Simulation summary

PBEsol predicts that TlSbF$_6$ [R-3m] (+3% shear strain between [1-100] and [11-20]) (remark: without LO-TO splitting) has a highest phonon wavenumber at q = 0 (without LO–TO splitting) of 606 cm^-1.
PBEsol gives H4PbNCl3 [R3] (+2.25% shear strain between [1-100] and [0001]) (remark: without LO-TO splitting) a highest phonon wavenumber at q = 0 (without LO–TO splitting) of 3285 cm^-1.
SG4 gives Zr2AgZn6 [P6/mmm] (remark: without LO-TO splitting) a highest phonon wavenumber at q = 0 (without LO–TO splitting) of 237 cm^-1.
r2SCAN predicts that Ca$_2$MgN$_2$ [C2/m] (-0.5% biaxial strain in the (001) plane) (remark: without LO-TO splitting) has a highest phonon wavenumber at q = 0 (without LO–TO splitting) of 573 cm^-1.
PBEsol gives Ba$_2$MgV$_2$O$_8$ [R-3m] (remark: without LO-TO splitting) a highest phonon wavenumber at q = 0 (without LO–TO splitting) of 988 cm^-1.
PBEsol gives ordered AlAs$_{0.2}$Sb$_{0.8}$ [R3m] (at 1 GPa) (remark: without LO-TO splitting) a highest phonon wavenumber at q = 0 (without LO–TO splitting) of 359 cm^-1.
PET-OMAD-S (machine-learned potential) predicts that SrCaPt$_3$Zn [R3m] (at 20 GPa) (remark: without LO-TO splitting) has a highest phonon wavenumber at q = 0 (without LO–TO splitting) of 315 cm^-1.
SG4 predicts that BaMg2Cu2 [I4/mmm] (-1.5% uniaxial strain along [001]) (remark: without LO-TO splitting) has a highest phonon wavenumber at q = 0 (without LO–TO splitting) of 248 cm^-1.
SevenNet-l3i5 (machine-learned potential) gives Ta$_6$C$_5$ [C2/m] (-2% biaxial strain in the (001) plane) (remark: without LO-TO splitting) a highest phonon wavenumber at q = 0 (without LO–TO splitting) of 634 cm^-1.
LDA predicts that CsKS2 [Imm2] (remark: without LO-TO splitting) has a highest phonon wavenumber at q = 0 (without LO–TO splitting) of 482 cm^-1.
PBEsol gives InGa4P4Sb [R3m] (+2.25% shear strain between [11-20] and [1-100]) (remark: without LO-TO splitting) a highest phonon wavenumber at q = 0 (without LO–TO splitting) of 366 cm^-1.
r2SCAN gives RuPt [P4/mmm] (remark: without LO-TO splitting) a highest phonon wavenumber at q = 0 (without LO–TO splitting) of 205 cm^-1.